DFT results

compound & symmetry & case & method & result \\
\hline
RuScBa2O6 & Fm-3m, no. 225 & Ru-99 Mossbauer data & DFT-r2SCAN & ruthenium isomer shift referenced to metallic ruthenium 0.04 mm/s; Ru quadrupole interaction eQV_zz 0.00 mm/s; principal EFG component V_zz at the Ru site -0.025 ×10²¹ V/m²; η_Q(Ru) 0.00 \\
RuPuB4 & Pbam, no. 55 & Ru-99 Mossbauer data & DFT-r2SCAN & ruthenium isomer shift referenced to metallic ruthenium -0.20 mm/s; Ru quadrupole interaction eQV_zz 0.26 mm/s; principal EFG component V_zz at the Ru site 3.42 ×10²¹ V/m²; η_Q(Ru) 0.81 \\
RuCsCl6 & R-3m, no. 166 & Ru-99 Mossbauer data & r²SCAN+rVV10 & ruthenium isomer shift referenced to metallic ruthenium -0.15 mm/s; Ru quadrupole interaction eQV_zz 0.07 mm/s; principal EFG component V_zz at the Ru site 0.85 ×10²¹ V/m²; η_Q(Ru) 0.00 \\
Sn2Ru2LaCa & P4mm, no. 99 & Ru-99 Mossbauer data & DFT-r2SCAN & ruthenium isomer shift referenced to metallic ruthenium -0.52 mm/s; Ru quadrupole interaction eQV_zz 0.26 mm/s; principal EFG component V_zz at the Ru site 3.30 ×10²¹ V/m²; η_Q(Ru) 0.68 \\
AgRuCa2N & P4/mmm, no. 123 & Ru-99 Mossbauer data & DFT-r2SCAN & ruthenium isomer shift referenced to metallic ruthenium 0.01 mm/s; Ru quadrupole interaction eQV_zz -1.71 mm/s; principal EFG component V_zz at the Ru site -22.0 ×10²¹ V/m²; η_Q(Ru) 0.00 \\
Pd5RuY6 & Cmmm, no. 65 & Ru-99 Mossbauer data & DFT-r2SCAN & ruthenium isomer shift referenced to metallic ruthenium 0.04 mm/s; Ru quadrupole interaction eQV_zz 0.06 mm/s \\
Ga2RuY8 & C2/m, no. 12 & Ru-99 Mossbauer data & DFT-r2SCAN & ruthenium isomer shift referenced to metallic ruthenium 0.19 mm/s; Ru quadrupole interaction eQV_zz -0.07 mm/s; principal EFG component V_zz at the Ru site -0.96 ×10²¹ V/m²; η_Q(Ru) 0.50 \\
Ga2Ru2YLa & P-3m1, no. 164 & Ru-99 Mossbauer data & DFT-r2SCAN & ruthenium isomer shift referenced to metallic ruthenium -0.09 mm/s; Ru quadrupole interaction eQV_zz 0.60 mm/s; principal EFG component V_zz at the Ru site 7.76 ×10²¹ V/m²; η_Q(Ru) 0.00 \\
Zn4Cu3Ru & P4/mmm, no. 123 & Ru-99 Mossbauer data & DFT-r2SCAN & ruthenium isomer shift referenced to metallic ruthenium -0.58 mm/s; Ru quadrupole interaction eQV_zz 0.18 mm/s; principal EFG component V_zz at the Ru site 2.30 ×10²¹ V/m²; η_Q(Ru) 0.00 \\
RhRuYP2 & I-4m2, no. 119 & Ru-99 Mossbauer data & DFT-r2SCAN & ruthenium isomer shift referenced to metallic ruthenium -0.52 mm/s; Ru quadrupole interaction eQV_zz -0.11 mm/s; principal EFG component V_zz at the Ru site -1.37 ×10²¹ V/m²; η_Q(Ru) 0.00 \\
AuRuV & P4/nmm, no. 129 & Ru-99 Mossbauer data & DFT-r2SCAN & ruthenium isomer shift referenced to metallic ruthenium -0.14 mm/s; Ru quadrupole interaction eQV_zz 0.21 mm/s; principal EFG component V_zz at the Ru site 2.71 ×10²¹ V/m²; η_Q(Ru) 0.00 \\
ZnRuHf6 & I4/mmm, no. 139 & Ru-99 Mossbauer data & DFT-r2SCAN & ruthenium isomer shift referenced to metallic ruthenium 0.15 mm/s; Ru quadrupole interaction eQV_zz -0.14 mm/s; principal EFG component V_zz at the Ru site -1.86 ×10²¹ V/m²; η_Q(Ru) 0.00 \\